DFT results

1. reduced-density amorphous InGaZnO$_4$ (ρ = 5.24 g cm⁻³), H atom (neighbours In at 1.86 Å (which has 5 O), In at 2.09 Å (4 O); nearest O at 2.53 and 2.59 Å) at interstitial H (charge -1; as H on metal; nearest metals In at 1.9 Å, In at 2.1 Å, Ga at 3.1 Å, Ga at 3.1 Å and Zn at 3.4 Å): HSE06 on r2SCAN geometries (remark: such values missed their lab check, which had only other elements; a learned potential made the glass; usually not the lowest form at this charge) quadrupolar coupling C_Q(²H) 0.033 MHz, η (EFG) 0.88